ScTaO4 (I-4m2); r²SCAN; m_e* 0.52 m₀
ZrTeHBr (R3m); LDA; m_e* 0.74 m₀
rubidium silver sulfide RbAgS (P6_3/mmc, hexagonal); r²SCAN; m_e* 0.14 m₀
aluminum thiophosphate (AlPS4) (I-4, tetragonal); rev-vdW-DF2; m_e* 0.74 m₀
Zr2PtNiGe2 (P-4m2); LDA; m_e* 0.75 m₀
NaLiGa2S4 (I-4); GGA-PBEsol; m_e* 0.31 m₀
barium calcium selenide Ba2CaSe3 (P-3m1, trigonal); N12; m_e* 0.41 m₀
Zn3CdSe2Te2 (Pm, monoclinic); LDA; m_e* 0.05 m₀